At the HSE level, TlSbO$_{3}$ [R$\bar{3}$] shows a calculated direct band gap of 3.39 eV. At the r²SCAN level, ThMgAc$_{2}$O$_{6}$ [P4/mmm] shows a net magnetic moment μ of 0.00 μB/atom. According to r²SCAN, the Ga$_{2}$NiLa (131) surface [Cmcm] has a r2SCAN activation energy for NH$_{3}$ dissociation from the gas phase of 0.00 eV, a NH$_{3}$ dissociation barrier relative to the adsorbed molecule at the r2SCAN level of 0.86 eV, an E$_{TS}$ for NH$_{3}$ dissociation in r2SCAN of 0.00 eV, an adsorption energy of intact NH$_{3}$ (r²SCAN) of -0.86 eV and an E$_{FS}$(NH$_{3}$ dissociation, adjacent fragments, r²SCAN) of -1.22 eV. According to r2SCAN+rVV10, NpO$_{3}$F [Cmcm] has an enthalpy of formation of -2.71 eV per atom.